With harmonic transition-state theory on RPBE//rev-vdW-DF2, we obtain for the formation of HF* and Al* from AlF* and H* on the Al-terminated Al$_3$Ti (110) facet (remark: a lower path, on which other bonds change too, may exist) a log10(k$_f$/s⁻¹) at 200 °C, per site at unit coverages of -7.7, a log10(k$_f$/s⁻¹) at 300 °C, per site at unit coverages of -4.1, a log10(k$_f$/s⁻¹) at 400 °C, per site at unit coverages of -1.5 and a log10 of the backward rate constant in site⁻¹ s⁻¹ at 300 °C and unit coverages of 7.6.
With r2SCAN+rVV10, we obtain for the reaction O-H* + MoCl5 → O-MoCl4* + HCl at a full inhibitor layer of aniline (bound by aniline + OH* → C6H6N* + H2O; 2.3 per nm²) on hydroxylated ($\bar{1}$11) surface of monoclinic ZrO$_2$, with 4.5 bridging OH groups per nm² (simulation cell cross-section 1.33 nm²) (remark: not checked against measurements) a reaction energy from the separated reactants to the adsorbed products of -1.16 eV.
Calculations on Rh(111) with 1/4 ML of substitutional Au in the topmost layer with r2SCAN+rVV10 (remark: the slab's magnetism may be an artefact; the added element's arrangement is assumed) yield a work function φ of 5.29 eV.
Calculations on TiO$_2$ with a rutile-type crystal structure ((100) film at +0.5% biaxial strain, space group C2, the ideal rutile cell's axes) with GGA-PBEsol (remark: the same calculation in PBEsol on the r2SCAN+rVV10 structure missed its lab check; its symmetry isn't settled) yield an ε$_∞$,aa of 7.24, a high-frequency dielectric constant along b of 7.32 and an ε$_∞$ along c of 8.79.
Calculations on the open step edge parallel to [11$\bar{2}$] between (111) terraces of NiSi$_2$ (CaF2-type, no reconstruction, vicinal (132) with 7.6 Å wide terraces ending in a complete Si-Ni-Si trilayer, step one trilayer high, 2nd-lowest-energy edge (PBEsol, mid-range μ), minimum edge CN = 5 on Si, +1 Si per period vs. bulk plus terraces) with RPBE on rescaled PBEsol geometries (remark: such dipoles came out smaller than the few measured ones) yield a step dipole moment per repeat unit (positive when it reduces the work function) of -0.253 D.
Calculations on Ru$_2$Al$_3$ [I4/mmm] (after r2SCAN structural relaxation) with LAK + Boltzmann transport with a constant relaxation time (remark: the same calculation in r2SCAN missed its lab check on Hall coefficients for a constant mean free path; so anisotropic that a polycrystal's value can lie far from the mean) yield an ordinary R$_H$ (B ∥ a, B → 0, 295 K) of 3.87 ×10⁻¹⁰ m³/C, an ordinary part of the weak-field Hall coefficient at 295 K for H//c (R$_H$ < 0 if electron-like) of 3.12 ×10⁻¹⁰ m³/C and a low-field ordinary Hall constant at 295 K, averaged over field directions (positive if hole-like) of 3.62 ×10⁻¹⁰ m³/C.
Calculations on an ordered monolayer of the alkyne C20H38 (R-C≡CH → RCC* + ½ H2, R = octadecyl) on pristine Au(111) with BEEF-vdW on rev-vdW-DF2 geometries (remark: not checked against measurements; without the herringbone reconstruction; a small difference, which magnifies errors) yield a differential reaction energy per molecule from 3.92 to 4.58 molecules/nm² (negative = favorable) of -1.3 eV and a differential reaction energy per molecule from 4.58 to 5.49 molecules/nm² (negative = favorable) of -0.5 eV.
Calculations on the gas-phase dissociation Ir(CNMe)⁺ → Ir⁺ + CNMe (CNMe: methyl isocyanide) with ωB97M-V//ωB97X-D3(BJ) (remark: not checked against measurements; a ground state's spin is unsure) yield a dissociation energy (T = 0 K) of 4.24 eV.
Calculations on oxygen vacancy (V_O) close to the interface between amorphous HfO$_2$ and amorphous Al$_2$O$_3$ (5.0 Å into the amorphous Al2O3 from interface 1, total charge 0, reaction: the O vacancy + H2 → 2 H on its cations) with HSE06 (remark: one path at one site in one model; may include a change elsewhere in the stack; not checked against measurements) yield an initial-state energy, E$_{IS}$, with the lone neutral site and H$_2$ in the gas phase as the energy zero of 2.84 eV, an E$_{TS}$ − E(site⁰) − E(H$_2$, gas) of 3.24 eV and an energy of the final state with respect to the neutral site plus free H$_2$ of -0.25 eV.
With LAK on r2SCAN geometries, we obtain for an O atom (bonded to 2 In and 2 Zn; 3.73 Å from the defect) at an O vacancy holding two H (charge +2; as one H on metal and a hydroxyl; the missing O was bonded to 2 In and 1 Ga; nearest metals Ga at 1.8 Å, In at 2.4 Å, Zn at 2.9 Å, In at 3.0 Å and In at 3.7 Å) in InGaZnO$_4$ (amorphous, quench rate = 270 K/ps) (remark: such values missed their lab check; a learned potential made the glass) a ¹⁷O QCC (C_Q) of 4.88 MHz.
Calculations on SiH3N(C(CH3)(NCH(CH3)2))(CH(CH3)2) adsorbed on Ni-terminated δ-Ni2Si(100) (axes b < a < c) with r2SCAN+rVV10//rev-vdW-DF2 (remark: the same calculation in rev-vdW-DF2 missed its lab check on binding energies) yield a harmonic free energy of adsorption at 10 Pa and 200 °C of -1.65 eV, a harmonic free energy of adsorption at 10 Pa and 300 °C of -1.32 eV and a harmonic free energy of adsorption at 10 Pa and 400 °C of -1.00 eV.
With r²SCAN, we obtain for interstitial-type H defect near the boundary of non-crystalline HfO$_2$ on non-crystalline SiO$_2$ (within amorphous HfO$_2$, 4.0 Å off interface 2, attached to 1 O in charge state q = +1, to 3 Hf in charge state q = -1, electron chemical potential at the VBM of a-HfO$_2$, H$_2$ molecules as reference) (remark: one site in one model; the H stays a proton, with its electrons on the stack's own atoms; not converged with the cell's size; not checked against measurements) a formation energy of the 0 charge state of 1.71 eV.
Calculations on the reaction dmpd* → CH3C(CH)CHC(CH2)CH3* + H* on Ru(0001) (dmpd: 2,4-dimethylpentadienyl) with rev-vdW-DF2 yield a C–H distance in the transition state, breaking bond of 1.56 Å, an absolute value of the transition-state imaginary frequency, frozen slab of 829 cm⁻¹, a net QTAIM charge on the adsorbate in the transition state of -0.71 e and a ZPE difference between transition state and initial state of -0.13 eV.
Calculations on a vacancy of C in 4H-SiC [P63mc] (4H polytype, charge -1, spin 1/2, on the quasi-cubic site of C, about Cs symmetry, nucleus: C with 4 Si at 1.86 to 1.89 Å, 3.73 Å from the atom with the most spin, mean of 2 alike) with HSE06 yield an A(¹³C) principal value (smallest in magnitude) of 0.95 MHz, an A(¹³C) principal value (second largest in magnitude) of 1.35 MHz, a principal ¹³C hyperfine coupling constant of largest magnitude of 4.24 MHz and a core contribution to A$_{iso}$(¹³C) of -1.01 MHz.
Calculations on one He atom in Al$_3$O$_3$N in the amorphous state (closest guest–host pair He···O at 1.93 Å, in one cell's bottleneck, bounded by a ring of 5 Al, 1 N and 4 O and centred 1.67 Å from the nearest atom of the glass without the guest) with PBE0-D3(BJ) on r2SCAN+rVV10 geometries (remark: not checked against measurements; a learned potential made the glass) yield a gas permeation barrier, taken as the maximum insertion energy along the easiest path through the glass with respect to the free gas of 1.87 eV and a migration barrier from the lowest-energy site to the highest saddle point on the most favorable path through the glass of 1.54 eV.
With CCSD(T)//ωB97X-D3(BJ), we obtain for the dissociative (e,2e) reaction of gas-phase RuF2Cl leading to neutral RuF2 and the Cl⁺ ion (remark: not checked against measurements) a 0 K thermochemical threshold energy of 15.25 eV.
Calculations on CCN(ads) → C2(ads) + N(ads) on Si-terminated C54-phase TiSi$_2$(111) with rev-vdW-DF2 (remark: the surface itself rearranges; a much lower path may exist) yield a C–N distance in the transition state, breaking bond of 1.82 Å, an absolute value of the transition-state imaginary frequency, frozen slab of 476 cm⁻¹, a net QTAIM charge on the adsorbate in the transition state of -3.69 e and a ZPE difference between transition state and initial state of -0.05 eV.
Calculations on the gas-phase dissociative ionization e⁻ + ZnEt(tBu) → ZnEt + tBu⁺ + 2 e⁻ with ωB97M-V//ωB97X-D3(BJ) (remark: not checked against measurements) yield a 0 K thermochemical threshold energy of 9.10 eV.
Calculations on polar o-ZrO$_2$ co-doped with cation-site Ta (12.5%) and anion-site N (6.25%) (zero stress, one Zr$_{28}$Ta$_4$O$_{60}$N$_4$ SQS supercell, best unconstrained minimum-energy path found for switching 32 f.u.) with HSE06 on r2SCAN+rVV10 geometries (remark: not checked against measurements) yield a polarisation switching barrier of 40.4 meV per formula unit.
With rev-vdW-DF2, we obtain for scission of surface-bound CCCHCHCHCC into surface-bound CHCHCC and CHCC on Mo(110) (remark: this method missed its lab check) a forward activation barrier from the adsorbed reactant of 1.13 eV.
Calculations on wz-Ga$_{0.75}$Sc$_{0.25}$N with a cation-site Al concentration of 16.7% (zero external stress, random alloy modelled by one Ga$_{28}$Sc$_{12}$Al$_8$N$_{48}$ SQS, no domain walls) with GGA-PBEsol (remark: the same calculation in r2SCAN+rVV10 missed its lab check) yield a piezoelectric coefficient d$_{33}$ of 10.6 pm/V, a piezoelectric coefficient d$_{31}$ of -4.2 pm/V, a piezoelectric coefficient d$_{15}$ of -3.4 pm/V and a d33,f (clamped film, along c) of 6.63 pm/V.
Calculations on an In atom (bonded to 6 O; 2.82 Å from the defect) at an O vacancy holding one H (charge -1; as H on metal; the missing O was bonded to 4 In; nearest metals Ga at 1.6 Å, In at 2.2 Å, In at 2.3 Å, In at 2.6 Å and In at 3.7 Å) in a-In-Ga-O (cation ratio In:Ga = 3:1) with r²SCAN (remark: not checked against measurements; a learned potential made the glass; it may ionize in a larger cell; metals trap two of the electrons, and in HSE06 such forms are almost never as stable as charge +1; without the cell's charged background, about 0.2 eV higher per unit of positive charge; with the core hole its sign may differ) yield an initial-state In 1s core-level shift (CLS) from the mean In binding energy in the defect-free film of -0.67 eV and an initial-state In 1s core-level binding energy shift relative to the same atom in the defect-free structure of 0.12 eV.
Calculations on an O atom (bonded to 1 Ga and 2 Zn; 2.73 Å from the defect) at an O vacancy (charge 0; the missing O was bonded to 2 Ga and 1 Zn; nearest metals Ga at 1.3 Å, Ga at 1.7 Å, Zn at 2.3 Å, Ga at 3.1 Å and Zn at 3.1 Å) in amorphous In-Ga-Zn oxide (In:Ga:Zn = 1:3:6) with r²SCAN (remark: not checked against measurements; a learned potential made the glass; with the core hole its sign may differ) yield an initial-state O 1s core-level shift (CLS) from the mean O binding energy in the defect-free film of -0.17 eV and an initial-state O 1s core-level binding energy shift relative to the same atom in the defect-free structure of 0.08 eV.
Calculations on AlH2(acac) adsorbed on Al-terminated RuAl(100) (acac: acetylacetonate) with rev-vdW-DF2 (remark: this method missed its lab check on binding energies) yield a harmonic free energy of adsorption at 10 Pa and 200 °C of -1.34 eV, a harmonic free energy of adsorption at 10 Pa and 300 °C of -1.00 eV and a harmonic free energy of adsorption at 10 Pa and 400 °C of -0.67 eV.